- wurtzite Al<sub>0.67</sub>Sc<sub>0.33</sub>N alloyed with Lu at 8.33% of the cation sites, zero stress, single Al<sub>28</sub>Sc<sub>16</sub>Lu<sub>4</sub>N<sub>48</sub> SQS, lowest-energy unconstrained switching path found, 48 f.u. reversed: HSE06 on r²SCAN+rVV10 geometries calculated band gap (at the transition state) 3.3 eV
- Li/Ti co-doped zinc-blende AlN (4.17% Li and 8.33% Ti, as fractions of cation sites), no applied stress, one SQS realization with cell contents Al<sub>42</sub>Ti<sub>4</sub>Li<sub>2</sub>N<sub>48</sub>: HSE06 on r²SCAN+rVV10 geometries (remark: this method missed its lab check) calculated band gap (counting any defect levels) 2.2 eV
- polar Pca2₁ Hf<sub>0.5</sub>Zr<sub>0.5</sub>O<sub>2</sub> containing Sc on 6.25% of cation sites together with compensating O-site vacancies on 1.56% of O sites, (001) epitaxial film, -2% biaxial strain, alloy modeled by one Hf<sub>15</sub>Zr<sub>15</sub>Sc<sub>2</sub>O<sub>63</sub> SQS: HSE06 on r²SCAN+rVV10 geometries (remark: not checked against measurements) calculated band gap (counting any defect levels) 5.0 eV
- rock-salt Al<sub>0.67</sub>Sc<sub>0.33</sub>N doped with 12.5 at.% Y (cation basis), no applied stress, one SQS realization with cell contents Al<sub>26</sub>Sc<sub>16</sub>Y<sub>6</sub>N<sub>48</sub>: DFT (LDA) (remark: the same calculation in HSE06 missed its lab check) calculated band gap (counting any defect levels) 0.7 eV